compound, symmetry, system, functional, a_iso(¹⁷O) [MHz], "axial component of the ¹⁷O hyperfine tensor, (A∥ − A_iso)/2 [MHz]", ¹⁷O quadrupole coupling constant [MHz], net spin within the atom's Voronoi cell [electrons]
monoclinic HfO2, P21/c, "In on Hf's site next to Nb on Hf's site, charge -1, spin 1/2, about C1 symmetry, nucleus: O with 3 Hf at 2.15 to 2.26 Å and 1 Nb at 2.16 Å, 2.16 Å from the atom with the most spin", PBEsol on HSE06 geometries, 2.25, -4.07, -1.03, 0.040